## brookite TiO2(010) (Pbca, free-standing slab, 8 cation layers), clean slab, indexed to a 9.2 × 5.4 × 5.1 Å bulk cell
LDA on r²SCAN+rVV10 geometries results
remark: not checked against measurements; these methods wrongly put other TiO2 phases below rutile
relative energy E_rel (bulk P42/mnm rutile = 0): 187.5 meV per cation
bulk energy difference ΔE (parent crystal minus P42/mnm rutile): -31.7 meV per cation